Task: estimate the r2SCAN+rVV10 result for a surface Ru atom (bonded to O and 9 Ru, and to In of the adsorbate; 1.2 Å below the adsorbate-free surface's top heavy atom; one of 3 alike) beside reacted InCl3 (split into In (on Ru) and 3 × Cl (on Ru)) on Ru(0001), with a quarter layer of O in hcp hollows (2×2) (coverage 0.99 per nm²) (remark: other products may be lower).
Answer: length of the Ru–O bond 2.00 angstrom, length of the shortest ruthenium–ruthenium bond 2.55 angstrom, max. Ru-Ru bond distance 2.86 angstrom and surface–adsorbate Ru–In bond length 3.15 angstrom